Hf2GaBi3 (P-4m2); DFT (LDA); density of states within about 0.2 eV of the Fermi energy: 0.460 states/eV per atom
D022 VPt3 (I4/mmm, no. 139), +1.5% uniaxial strain along [110], other dimensions held; optB88-vdW; density of states within about 0.2 eV of the Fermi energy: 0.953 states/eV per atom; mean magnitude of the group velocity on the Fermi surface: 3.020 10⁵ m/s; DOS spin polarization near EF: 32.13 %; max. atomic spin moment ms: 0.687 Bohr magnetons; vs experiment: unstrained VPt3 (phase not stated): ordered moment = 1 μB (for V, 1.7 K, atomically ordered)
Ti2InC (P6_3/mmc, no. 194); DFT-r2SCAN (remark: without LO-TO splitting); maximum zone-center phonon frequency (no LO-TO splitting): 632 cm^-1
SrCu2Te2 (I4/mmm), +2.4% uniaxial strain along [100], other dimensions held; PET-MAD-S 1.6+D3(BJ) (machine-learned potential); softest optical mode frequency at q = 0 (negative if unstable): 40.35 cm^-1
LaCo2BGe (I4mm, no. 107); DFT-r2SCAN; computed bandgap energy: 0.00 eV
VInO3 (R-3); CHGNet 0.3.0 (machine-learned potential); VRH shear modulus G: 33.84 GPa; modulus of elasticity (Hill average): 93.51 GPa; elastic stiffness coefficient c11: 198.4 GPa; elastic stiffness coefficient c12: 126.8 GPa; elastic stiffness coefficient c13: 99.91 GPa; elastic stiffness coefficient c33: 156.6 GPa
MgInAlTe4 (I-4, no. 82); DFT-PBEsol; directional harmonic mean hole mass ⟨1/mh*⟩⁻¹: 0.308 m_e; VRH shear modulus G: 13.29 GPa; modulus of elasticity (Hill average): 34.03 GPa; elastic stiffness coefficient c11: 36.85 GPa; elastic stiffness coefficient c12: 15.20 GPa
Pb5SeTe4 (C2/m), +3% biaxial strain in the (010) plane, other dimensions held; PET-OMat-S (machine-learned potential); strain energy Es: 16.61 meV per atom; mean in-plane stress σ∥ (positive = tensile): 2.413 GPa